DFT results

Compound  Symmetry  Case  Theory  Result  experimental value
GaAlN2  P3m1  -1.6% biaxial strain in the (0001) plane  r2SCAN  strain normal to the (0001) plane 0.816 %  -
NbO2  I41/amd  -  PBEsol  density 5.948 g/cm³; mean distance to the nearest neighbour 2.001 Å; lattice constant a 4.002 Å; lattice constant c 8.708 Å; shortest distance from Nb to another atom 2.001 Å  NbO2 (I41/a): density = 5.9 g/cm³ (X-ray)